DFT results

## methylated amorphous SiO2 (a model of SiOCH), with 2.8 Si-CH3 and 1.4 OH per nm², reaction O-H* + SiH(NMe2)3 → O-SiH(NMe2)2* + HNMe2 (SiH(NMe2)3 = tris(dimethylamino)silane), 1.45 nm² cell
ωB97M-V//r²SCAN+rVV10 results
remark: not checked against measurements; one patch of a glass that a learned potential made; the gaseous product is hardly bound there; the slab may have a lower form
reaction energy to the adsorbed products, relative to the separated reactants: -0.72 eV